Calculated properties

SrLaGaO₄ (strontium lanthanum gallate) (space group I4mm, tetragonal), (100) face, t_film = 9.6 Å by HSE06 => IP 5.30 eV
La3BiSe2 (space group P-3m1), (10-10) surface, 7.6 Å film by r2SCAN => IP 2.97 eV
KAlTi₂O₆ (space group C2/c, monoclinic), (010) face, t_film = 11.4 Å by HSE06 => IP 6.48 eV
MoTlOCl₄, two-dimensional crystal by LDA => IP 6.09 eV